L10 FePt (#123), (110) slab, 9.5 Å thin film | DFT (PBE) | net magnetic moment μ 1.67 Bohr magnetons per atom
MgYTl (#189), (10-10) slab, 19.6 Å thin film | DFT (PBE) | E_surf 1.12 J/m2